First-principles data

Ti5Se4 in I4/m, no. 87 was studied in DFT (PBE), where its average DOS within approximately ±0.4 eV of the Fermi level equals 0.756 states/eV per atom.

Within revPBE, Ti2CSn MAX phase (at a (0001) biaxial strain of +1.6%, indices referred to the ordered structure's axes) is found to have an average DOS within approximately ±0.4 eV of the Fermi level of 0.480 states/eV per atom.

Hf replacing Zr (site 2 of 3) in Zr3WMo2N6 in R3, no. 146 (x_Hf = 16.7%) was studied in r²SCAN+SOC, where its average DOS within approximately ±0.4 eV of the Fermi level equals 0.248 states/eV per atom.

Within DFT-LDA, Ti replacing Mn in MnPtGa in P63/mmc, no. 194 (x_Ti = 25%) is found to have an average DOS within approximately ±0.4 eV of the Fermi level of 0.625 states/eV per atom, a spin polarization near EF of -15.76 %, a net μ_spin per cell of 8.93 Bohr magnetons and a maximum spin magnetic moment on a single atom of 3.074 Bohr magnetons.

Within DFT (PBEsol), perovskite Ti3AlC is found to have an average DOS within approximately ±0.4 eV of the Fermi level of 0.641 states/eV per atom.

Within DFT (PBEsol), Heusler Co2MnGa in Fm-3m is found to have an average DOS within approximately ±0.4 eV of the Fermi level of 0.763 states/eV per atom, a spin polarization near EF of 52.81 % and a maximum spin magnetic moment on a single atom of 2.601 Bohr magnetons. When Co2MnGa (Fm-3m) is measured, the ordered moment is 3 μB (L21, for Mn).

A neutral C interstitial in RuCuAl4 in P4/mmm (24-atom cell) was studied in AM05, where its average DOS within approximately ±0.4 eV of the Fermi level equals 0.336 states/eV per atom.

Al replacing Si (site 5 of 5) in Si7C in Amm2, no. 38 (substituted fraction x = 1/28) was studied in DFT-LDA, where its average DOS within approximately ±0.4 eV of the Fermi level equals 0.135 states/eV per atom.

Within DFT-LDA, PtMoSe3Te in P3m1, no. 156 is found to have an average DOS within approximately ±0.4 eV of the Fermi level of 0.476 states/eV per atom.

WC-type vanadium nitride was studied in PW91, where its average DOS within approximately ±0.4 eV of the Fermi level equals 0.212 states/eV per atom.

Within r2SCAN meta-GGA, HfTa2C3 in P2/m, no. 10 is found to have an average DOS within approximately ±0.4 eV of the Fermi level of 0.266 states/eV per atom.

As replacing Se (next to 3 Ta) in TaSnSe4 in P-3m1, no. 164 (x_As = 25%) was studied in revPBE, where its average DOS within approximately ±0.4 eV of the Fermi level equals 0.281 states/eV per atom.

Within DFT (PBE), a neutral Nb vacancy in TaNbMoSi6 in P2, no. 3 (36-site supercell) is found to have an average DOS within approximately ±0.4 eV of the Fermi level of 0.305 states/eV per atom.

Within r2SCAN meta-GGA, Y replacing La (6-fold site) in La3Ag4Sn4 in C2/m, no. 12 (substituted fraction x = 1/9) is found to have an average DOS within approximately ±0.4 eV of the Fermi level of 0.254 states/eV per atom.

Within DFT (PBE), Ti2GeSi3 in C2 is found to have an average DOS within approximately ±0.4 eV of the Fermi level of 0.366 states/eV per atom.

YNi2Pt3 in Cmmm, no. 65 was studied in vdW-DF-cx, where its average DOS within approximately ±0.4 eV of the Fermi level equals 0.938 states/eV per atom and its maximum spin magnetic moment on a single atom equals 0.002 Bohr magnetons.